[r²SCAN] CeAlSi2 in P-3m1: Si 3p electron count per atom (filled states) = 2.9, EF-referenced center of mass of the occupied Si 3p partial DOS = -3.44 eV
[r²SCAN] La2CuPtO6 in P21/c: absolute value of the spin moment μS at the Cu site (SOC included) = 0.63 μ_B, total spin magnetization with SOC = 0.98 μB per formula unit